- bare W(110) surface, W atom (in C4O4W; bonded to 4 C, and to 2 W of the surface) of the adsorbed product of the step W(CO)5* → W(CO)4* + CO* (earlier: W(CO)6 dissociates at its bond to CO), adsorbate coverage of 0.88 per nm²: r²SCAN+rVV10 (remark: the product may have lower forms) shortest W-C bond distance 2.04 angstrom, d_max(W–C) 2.11 angstrom, shortest bond length W-W (to the surface) 2.60 Å, longest bond length W-W (to the surface) 2.69 Å, height h above the top non-H atom of the adsorbate-free slab 2.0 angstrom